Computed values

When IrAgCu3 in Cm (+2.4% biaxial strain in the (001) plane) is calculated with HSE06, the computed band gap is 0.0 eV. When Ra₂LaMoO₆ in Fm3̄m, no. 225 (biaxially strained by -1.5% in the (001) plane) is calculated with PET-MAD-S 1.6 (machine-learned potential), the energy relative to the unstrained cell is 10.38 meV/atom and the mean in-plane stress, positive in tension is -4.369 GPa. We ran B3PW91 on Al₇P₂Bi₃Sb₂ in R3m, no. 160 and found that its computed smallest direct gap is 0.572 eV. We ran HSE06 on RbAgPo in P4/nmm and found that its volume is 36 Å³/atom. When 10H-ZnS (biaxially strained by +0.75% in the (112̄0) plane) is calculated with HSE06, the computed band gap is 3.3 eV. In the lab, unstrained ZnS (cubic, F-43m) shows a band gap of 3.68 eV (298 K). We ran r2SCAN on CaMg₂P₂ in P3̄m1, no. 164 (-3.6% axial strain in the [0001] direction) and found that its computed smallest direct gap is 2.776 eV. We ran r2SCAN on Sr₂Ca₂Zn₂BiAs₃ in Cm, no. 8 and found that its density is 5.127 g/cm³, its mean distance to the nearest neighbour is 2.802 Å, its lattice constant a is 17.25 Å, its lattice constant b is 4.374 Å, its lattice constant c is 7.041 Å and its β of the conventional cell is 90.47 °. When La₂CCl₂ in P3̄m1, no. 164 (in the Gd₂CCl₂ lattice) is calculated with rVV10, the lowest optical phonon at the zone centre (negative if imaginary) is -229.9 cm⁻¹. When CdZnPb2Sb4 in I-4 is calculated with HSE06, the volume is 35 Å³/atom. When Pt₅GaP in P4/mmm, no. 123 (-1.5% axial strain in the [110] direction) is calculated with HSE06, the density of states within about 0.2 eV of the Fermi level is 0.116 states/eV per atom, the energy relative to the unstrained cell is 3.838 meV/atom and the uniaxial stress, positive in tension is -5.690 GPa. When BaAgP in P6̄m2, no. 187 (-3% axial strain in the [0001] direction) is calculated with HSE06, the mean transverse strain is 0.437 %. When Cu₂CdSiSeTe₃ in Cm, no. 8 is calculated with LDA, the formation energy is -0.2 eV/atom.